First-principles data

Calculations on a neutral potassium vacancy (V(K)) (10-fold site) in W2K4OCl10 (I4/mmm) (34-atom supercell, elemental reference states) with r2SCAN-L (remark: doubtful: it includes the strain energy of another functional's geometry) yield a formation energy of 2.65 eV. Calculations on neutral oxygen in an interstitial position (O(i)) in LuLaCs2S4 (P-3m1) (32-atom supercell, elemental reference states) with HSE06 (remark: doubtful: it includes the strain energy of another functional's geometry) yield a formation energy of -0.71 eV. With PBEsol, we obtain for a neutral iron vacancy (V(Fe)) (next to 8 Fe) in NiCo2Fe5 (I4/mmm) (32-atom supercell, elemental reference states) a formation energy of 1.74 eV. With PBEsol, we obtain for a neutral In-on-Sb antisite (site 3 of 3) in In3Al2Sb5 (Cm) (30-atom cell, from the pure elements) a formation energy of 1.71 eV.